First-principles data

B3LYP-D4/C-PCM predicts that the saddle point for breaking the Ga-O bond of the GaCl2(H2O)-OGa(OH)2(H2O) cluster (Ga2O3 model) by the OH⁻ anion in water (3 further explicit waters, etchant at 1 mol/L, hydrolysis; at this point: Ga-O breaks) has a r(Ga–O_leaving) of 2.555 angstrom and an imaginary frequency magnitude of 74 1/cm.
B3LYP-D4/C-PCM predicts that the third intermediate in the aqueous cleavage of the Ga-O bond of Ga(OH)2(H2O)-OSi(OH)3 (a cluster model of a silicate of Ga) by H3PO4 (3 further explicit waters, etchant at 1 mol/L, a path on which the metal first binds the new group; at this point: with the bond whole and a new group other than water on the metal) has a r(Ga–O_leaving) of 2.077 angstrom.